Computed values

With HSE06+D3(BJ), we obtain for 1T-hafnium disulfide in P$\bar{3}$m1, no. 164 (+1.5% biaxial strain in the (0001) plane) a calculated smallest direct gap of 2.576 eV, an energy relative to the unstrained cell of 5.061 meV/atom and a mean in-plane stress, positive in tension of 2.665 GPa.
Calculations on BaGa2S2Se2 in Cccm (on the lattice of BaAl2S2Se2) with GGA-PBEsol yield a calculated smallest direct gap of 2.181 eV.
Calculations on monoclinic ordered Ga$_{0.5}$Al$_{0.5}$BP$_2$ in Pm, no. 6 (-2.4% biaxial strain in the (100) plane) with MGGAC yield a calculated smallest direct gap of 0.894 eV.
With HSE, we obtain for CuPt-ordered Ga$_{0.5}$Al$_{0.5}$As a calculated smallest direct gap of 1.748 eV.